First-principles data

compound  symmetry  case  functional  remark  result
CaCu₂O₃  Pmmn  -0.5% biaxial strain parallel to (001)  HSE06  -  D(E) averaged from about 0.4 eV below to about 0.4 eV above EF 0.198 states/eV per atom; strain energy 0.352 meV per atom; ⟨σ∥⟩ (tension positive) -0.972 GPa
Mo₃VS₈  Cmcm  -  r2SCAN+SOC  -  D(E) averaged from about 0.4 eV below to about 0.4 eV above EF 0.317 states/eV per atom
CrCu₃  I4/mmm  -  r2SCAN+rVV10  -  D(E) averaged from about 0.4 eV below to about 0.4 eV above EF 0.275 states/eV per atom; max. atomic spin moment ms 3.453 Bohr magnetons
La2CoIr3B4C2  P42/mcm  -  PBEsol  -  D(E) averaged from about 0.4 eV below to about 0.4 eV above EF 0.542 states/eV per atom; total-energy difference E − E(ordered C222) -0.696 meV per atom
Ta₃WB₄  Cm  Imm2 configuration  PBEsol  -  D(E) averaged from about 0.4 eV below to about 0.4 eV above EF 0.277 states/eV per atom; total-energy difference E − E(ordered Cm) 1.816 meV per atom
Nb₃ReS₆Se₂  Imm2  -  r2SCAN+D3(BJ)  -  D(E) averaged from about 0.4 eV below to about 0.4 eV above EF 0.390 states/eV per atom
ordered Ta₀.₅Nb₀.₅ZrTi₂As₂  Amm2  -  optB88-vdW  -  D(E) averaged from about 0.4 eV below to about 0.4 eV above EF 0.690 states/eV per atom
EuRu4Sb12  Im-3  -  PBEsol  -  D(E) averaged from about 0.4 eV below to about 0.4 eV above EF 0.825 states/eV per atom; spin polarisation in the vicinity of the Fermi level 33.22 %; max. atomic spin moment ms 6.541 Bohr magnetons
CoIr₃Ge₂  P3m1  -  r²SCAN  -  D(E) averaged from about 0.4 eV below to about 0.4 eV above EF 0.440 states/eV per atom; spin polarisation in the vicinity of the Fermi level -11.46 %; max. atomic spin moment ms 1.604 Bohr magnetons
VSn2S4Se2  Cm  spins alternating (010) planes  rVV10  -  D(E) averaged from about 0.4 eV below to about 0.4 eV above EF 0.421 states/eV per atom; max. atomic spin moment ms 0.907 Bohr magnetons; ΔE with respect to the FM-initialized state -0.28 meV per V atom
VCo₄Ga₃  Cmcm  P = 5 GPa  optPBE-vdW  -  D(E) averaged from about 0.4 eV below to about 0.4 eV above EF 0.742 states/eV per atom; spin polarisation in the vicinity of the Fermi level 28.78 %; max. atomic spin moment ms 0.515 Bohr magnetons
Ti₆C₃N₂  C2/m  (010) plane strained biaxially by -3%, remaining dimensions unchanged  vdW-DF  -  D(E) averaged from about 0.4 eV below to about 0.4 eV above EF 0.348 states/eV per atom
Pt₃ZrTeSe₇  P3m1  uniaxial strain ∥ [11-20]: +1.5%  HSE06+D3(BJ)  -  D(E) averaged from about 0.4 eV below to about 0.4 eV above EF 0.149 states/eV per atom
Au₃InSb₂  Cmcm  uniaxial strain ∥ [100]: +1%  N12  -  D(E) averaged from about 0.4 eV below to about 0.4 eV above EF 0.374 states/eV per atom
La3Rh2ZnGa2  Ima2  -  HSE06  -  D(E) averaged from about 0.4 eV below to about 0.4 eV above EF 0.596 states/eV per atom
Sb₂AsTe  C2/m  P2/m atomic arrangement with 50% mixed pairs  HSE06  doubtful: a label or description may not fit the structure that was computed  D(E) averaged from about 0.4 eV below to about 0.4 eV above EF 0.514 states/eV per atom
Lu₂Br₅  P2₁/m  -  r2SCAN+D3(BJ)  doubtful: the average over energy may be far from the value at the Fermi level itself, and can even change the other way  D(E) averaged from about 0.4 eV below to about 0.4 eV above EF 0.363 states/eV per atom
TaCoSe5  Cmcm  on the lattice of TaCoTe5  r2SCAN+rVV10  doubtful: the cells may be in different spin or electronic states, so their differences needn't come from the stated change  D(E) averaged from about 0.4 eV below to about 0.4 eV above EF 0.284 states/eV per atom
Sc2In2Al3As7  Cm  -  LDA  -  D(E) averaged from about 0.4 eV below to about 0.4 eV above EF 0.337 states/eV per atom
Sr₂ZrBiO₆  P2₁/c  uniaxial strain ∥ [010]: +0.75%  r²SCAN  -  D(E) averaged from about 0.4 eV below to about 0.4 eV above EF 0.206 states/eV per atom; strain energy 0.382 meV per atom; uniaxial stress (+ tensile, − compressive) 1.267 GPa
TiCu₃Al₈  C222  P = 6 GPa  AM05  -  D(E) averaged from about 0.4 eV below to about 0.4 eV above EF 0.395 states/eV per atom
FeN  I4/mmm  -  LDA  -  D(E) averaged from about 0.4 eV below to about 0.4 eV above EF 1.266 states/eV per atom; max. atomic spin moment ms 1.788 Bohr magnetons
CrPd₂  P2₁/m  (001) plane strained biaxially by +2.4%, remaining dimensions unchanged  PBEsol  -  D(E) averaged from about 0.4 eV below to about 0.4 eV above EF 1.161 states/eV per atom; max. atomic spin moment ms 2.937 Bohr magnetons; ⟨σ∥⟩ (tension positive) 7.957 GPa
Ni4Au3  I4/mmm  no spin  PBEsol  -  D(E) averaged from about 0.4 eV below to about 0.4 eV above EF 1.617 states/eV per atom; energy with respect to the ferromagnetically initialized state 24.19 meV per Ni atom